Calculated properties

Crystal  Symmetry  System  Functional  Remark  Result
gaseous SnF3(OH)  -  name: trifluoro(hydroxo)tin  binary-encounter-Bethe (BEB) theory on Hartree-Fock orbitals with an ωB97M-V threshold  not checked against measurements  electron-impact ionization rate coefficient (Maxwellian electrons, kT = 2 eV) 1.7e-17 m³/s; electron-impact ionization rate coefficient (Maxwellian electrons, kT = 3 eV) 2.8e-16 m³/s; electron-impact ionization rate coefficient (Maxwellian electrons, kT = 5 eV) 3.4e-15 m³/s; electron-impact ionization rate coefficient (Maxwellian electrons, kT = 10 eV) 2.8e-14 m³/s
alpha-quartz SiO2  P3_221  V_O-V_Si associate, spin-polarized, total moment 0 μB at charge state 0 and 1 μB at charge state -1, not the lowest-energy structure but a metastable one at charge state -1  DD-r2SCAN  a lower electronic state was found; such values missed their lab check  relaxation energy (charge 0, from the geometry of charge -1) 4.53 eV; relaxation energy (charge -1, from the geometry of charge 0) 5.00 eV
reaction SiH4* → SiH3* + H* on Ni/Si-terminated NiSi(111) precovered with 1.9 (Cp) per nm²  -  surface cell area 1.54 nm²  rev-vdW-DF2  not checked against measurements  reaction energy (each species adsorbed separately) -1.22 eV
hafnon (HfSiO4)  -  Ti_i, in the lowest-energy configuration along its migration path  DFT (r2SCAN)  not checked against measurements  relaxation volume (charge +2, Fermi level at the valence band top) 11.6 Å³; relaxation volume (charge +2, Fermi level at the conduction band bottom) 19.6 Å³
HCOOH adsorbed on W(110), with half a layer of O in threefold hollows (2×1)  -  coverage 0.88 per nm², intact  r2SCAN+rVV10  at best metastable, as a reacted form is lower in r2SCAN+rVV10  deformation energy of the surface 0.44 eV; deformation energy of the adsorbate 3.22 eV; interaction energy of the deformed adsorbate and surface -4.97 eV; nonlocal dispersion term of the adsorption energy -0.38 eV; zero-point energy change on adsorption 0.04 eV; highest harmonic wavenumber of the adsorbate 3563 cm-1
aqueous [Au(C2H3O2)(H2O)]  -  linear, singlet, ligand bound by 1 carboxyl O; ligand, in any protonation state: acetate  ωB97M-V/SMD//B3LYP-D4 with no outer waters  -  HOMO energy -9.618 eV; LUMO energy (may be a diffuse state) 0.650 eV; continuum solvation energy -101.1 kJ/mol; dipole moment 9.96 D
splitting of the Sn–N bond of Sn(OH)3-NHSn(OH)3 (a molecular model of the oxidised surface of tin nitride) on reaction with HF in water  -  1 M etchant, 3 more waters treated explicitly, bond from the metal to the incoming group forms first  LC-ωPBE-D3(BJ)/SMD//B3LYP-D4  this method missed its lab check; includes the metal's uptake of water; the metal may hold too few waters; forms with a further bridge, which can be much lower, were left out  Gibbs energy of the reactant complex relative to the separated reactants (25 °C) -83.8 kJ/mol; Gibbs energy of the first transition state relative to the separated reactants (Sn-F forms, Sn-O breaks and H transfer, 25 °C) -63.8 kJ/mol; Gibbs energy of the intermediate relative to the separated reactants (with the bond whole and a new group other than water on the metal, 25 °C) -112.1 kJ/mol; Gibbs energy of the second transition state relative to the separated reactants (Sn-N breaks, 25 °C) -54.7 kJ/mol; Gibbs energy of the product complex relative to the separated reactants (25 °C) -113.9 kJ/mol
bare molybdenum(110)  -  reaction [C4H7O]* + HfCl4 → Cl* + [C4H7O]HfCl3* at a full inhibitor layer of butanal (bound by butanal → C4H7O* + ½ H2; 5.9 per nm²), less one molecule per cell,, 10 Pa gas pressure, 1.54 nm² cell  transition-state theory on r2SCAN+rVV10  not checked against measurements; an inhibitor lifts off the surface, over an unknown barrier; an unconfirmed saddle; includes a rearrangement of the surface; the top may be a constrained point on the way into the layer; with estimated vibrations  Arrhenius activation energy of the reaction from the adsorbed state (250 °C) 0.64 eV; log10 of the prefactor of the reaction from the adsorbed state in s⁻¹ (250 °C) 12.5; log10 of the rate constant of the reaction from the adsorbed state in s⁻¹ (250 °C) 6.3; log10 of the reverse rate constant in s⁻¹ (250 °C) 4.9; log10 of the forward rate per site in s⁻¹, ignoring the reverse reaction (250 °C) -2.9
gas-phase reaction As(NHMe)3 → As(NHMe)2 + NHMe  -  -  a collision-limit estimate on CCSD(T)//PBE0-D3(BJ)  not checked against measurements  log10 of an upper bound on the high-pressure rate constant in s⁻¹ (200 °C) -10.5; log10 of an upper bound on the high-pressure rate constant in s⁻¹ (300 °C) -5.2; log10 of an upper bound on the high-pressure rate constant in s⁻¹ (400 °C) -1.6
pre-addition complex of WOF4 with BH3 en route to WH(BH2O)F4 in the gas phase  -  singlet state  PW6B95-D3(BJ)//ωB97X-D3(BJ) (ωB97X-V for some structures)  not checked against measurements  enthalpy at 298 K relative to the separated reactants -50.9 kJ/mol
Mo_4 cluster supported on a MoTe2 monolayer  -  putative global minimum, unreacted with the surface  rev-vdW-DF2  the same calculation in r2SCAN+rVV10 missed its lab check  energy per atom relative to the bulk metal 3.08 eV; binding energy per atom against free atoms (positive if bound) 3.68 eV
the transition state for diffusion of O into the Si-terminated CoSi2(111) surface  -  the most weakly bound atom of an adsorbed layer of 10.1 O atoms/nm² (5 per cell), with the others left on the surface, between its most stable site up to 2.58 Å deep and that 2.58 to 5.16 Å deep  rev-vdW-DF2  the layer reconstructs the surface, and other reconstructions may be lower; rough, as the saddle is mainly a motion of other atoms; the saddle leads to a state with a displaced host atom  vibrational frequency of O in the fixed host (lower of two modes across the path) 288 cm⁻¹; vibrational frequency of O in the fixed host (higher of two modes across the path) 696 cm⁻¹
gaseous RuF2(NH2)  -  name: amidodifluororuthenium  r2SCAN-D4//ωB97X-D3(BJ)  a ground state's spin is unsure  electronic energy of the quartet relative to the doublet -0.06 eV
an isolated pair of neutral Ga and W atoms  -  lowest electronic state found, spin-unrestricted  scalar-relativistic r2SCAN  -  net number of unpaired spins (0.8 Å apart) 1; net number of unpaired spins (0.9 Å apart) 1; net number of unpaired spins (1 Å apart) 1; net number of unpaired spins (1.1 Å apart) 3; net number of unpaired spins (1.2 Å apart) 3; net number of unpaired spins (1.3 Å apart) 3
amorphous In-Ga-Zn oxide (In:Ga:Zn = 3:1:2)  -  In atom (bonded to 6 O at 2.18 to 2.26 Å), defect-free, quenched sample 2  LAK on r2SCAN geometries  such values missed their lab check, which had only other elements; a learned potential made the glass  quadrupole coupling C_Q of ¹¹⁵In 101 MHz
gas-phase ion-pair formation e⁻ + SiMe3(NiPr2) → SiMe2(NiPr2)⁺ + CH3⁻ + e⁻  -  -  PBE0-D3(BJ)//ωB97X-D3(BJ)  not checked against measurements  thermochemical threshold energy at 0 K 9.02 eV